Simulation summary

We ran ωB97M-V//ωB97X-D3(BJ) on the gas-phase reaction e + SiH2(OH) → SiH(OH) + H⁺ + 2e (remark: not checked against measurements) and found that its thermodynamic threshold (T = 0 K) is 15.68 eV.

We ran PBE0-D3(BJ)//ωB97X-D3(BJ) on the gas-phase dissociative ionization e⁻ + Cr(acac) → Cr + acac⁺ (rearranged) + 2 e⁻ (acac: acetylacetonato) (remark: not checked against measurements) and found that its thermodynamic threshold (T = 0 K) is 11.68 eV.

When the CO⁺ + MnBr(CO) + 2e⁻ fragmentation channel of gas-phase MnBr(CO)2 under electron impact is calculated with r2SCAN-D4//ωB97X-D3(BJ) (remark: not checked against measurements), the thermodynamic threshold (T = 0 K) is 14.71 eV.

When the gas-phase dissociative ionization e⁻ + HNsBu2 → CH3CHNHCH(CH3)CH2CH3⁺ + C2H5 + 2 e⁻ (parent molecule: di-sec-butylamine) is calculated with B2GP-PLYP-D3(BJ)//ωB97X-D3(BJ) (remark: this method's mean absolute error is over its lab check's limit), the thermodynamic threshold (T = 0 K) is 8.25 eV.